Calculated properties

When the ZnSe(110) (F-43m)/ThO<sub>2</sub>(110) (Fm-3m) interface is calculated with r²SCAN+rVV10, the work per unit area to separate the interface into two free surfaces is 1.17 J m⁻², the minimum distance across the interface d<sub>min</sub> is 1.98 Å and the interface dipole potential step ΔV is 2.77 eV. We ran r²SCAN+rVV10 on the Y<sub>2</sub>C(0001) (R-3m)/V<sub>2</sub>GaC(0001) (P6<sub>3</sub>/mmc) interface and found that its work per unit area to separate the interface into two free surfaces is 3.13 J m⁻², its minimum distance across the interface d<sub>min</sub> is 2.87 Å and its contact potential is -0.196 eV. When Os(0001) on a baddeleyite-structured HfO<sub>2</sub>(−111) substrate is calculated with r²SCAN+rVV10 (remark: this method failed a lab check: a work of adhesion's change between two substrates), the reversible work per unit area to separate the interface into two free surfaces is 1.70 J m⁻², the work of adhesion W<sub>ad</sub> (at most 2γ_metal) is 1.70 J m⁻² and the contact angle is 122 °. When the Pt(110) (Fm-3m)/LaMg<sub>3</sub>(110) (Fm-3m) interface, lattice match 3 is calculated with r²SCAN+rVV10, the work per unit area to separate the interface into two free surfaces is 4.45 J m⁻², the minimum distance across the interface d<sub>min</sub> is 2.49 Å and the contact potential is 1.85 eV. When the Pt(110) (Fm-3m)/ZrW<sub>2</sub>(110) (Fd-3m) interface, lattice match 3 is calculated with r²SCAN+rVV10, the work per unit area to separate the interface into two free surfaces is 7.07 J m⁻², the minimum distance across the interface d<sub>min</sub> is 2.61 Å and the contact potential is 1.83 eV. We ran r²SCAN+rVV10 on the BaMoO<sub>4</sub>(101) (I4<sub>1</sub>/a)/Ge<sub>2</sub>Sb<sub>2</sub>Te<sub>5</sub>(0001) (P-3m1) interface and found that its work per unit area to separate the interface into two free surfaces is 0.280 J m⁻², its minimum distance across the interface d<sub>min</sub> is 3.20 Å and its interface dipole potential step ΔV is -0.417 eV. When the PtCoO<sub>2</sub>(01-12) (R-3m)/Mg(10-10) (P6<sub>3</sub>/mmc) interface, lattice match 3 is calculated with r²SCAN+rVV10, the work per unit area to separate the interface into two free surfaces is 2.50 J m⁻², the minimum distance across the interface d<sub>min</sub> is 2.01 Å and the contact potential is 1.45 eV. We ran r²SCAN+rVV10 on the Nb<sub>2</sub>Se(001) (C2/m)/AlWO<sub>4</sub>(20-1) (C2/m) interface (remark: this method failed a lab check: work of separation) and found that its work per unit area to separate the interface into two free surfaces is 0.848 J m⁻².